We ran transition-state theory on optB88-vdW//r²SCAN+rVV10 (no better than guessing on published processes) on the initial uptake of HfCl4 after the inhibitor aniline (100 Pa; a full layer wherever it stays) on bare NiAl(110) versus amorphous SiO2 with 4.1 OH per nm² (under 10 Pa of precursor) (remark: r2SCAN+rVV10 missed its lab check on sticking probabilities; first steps on ideal surfaces, not a film's selectivity; one patch of a glass that a learned potential made; the limits are for a further step that takes 1 s or no time; the slab has a lower form; this approach missed its lab check on selectivity; uptake on NiAl(110) may be too high) and found that its lower limit of log10(uptake rate on NiAl(110) / uptake rate on SiO2) at 150 °C is -20.0, its lower limit of log10(uptake rate on NiAl(110) / uptake rate on SiO2) at 250 °C is -7.6, its lower limit of log10(uptake rate on NiAl(110) / uptake rate on SiO2) at 350 °C is -8.9, its upper limit of lg(R_NiAl(110)/R_SiO2) at T = 150 °C is -14.6, its upper limit of lg(R_NiAl(110)/R_SiO2) at T = 250 °C is 0.0 and its upper limit of lg(R_NiAl(110)/R_SiO2) at T = 350 °C is 0.1.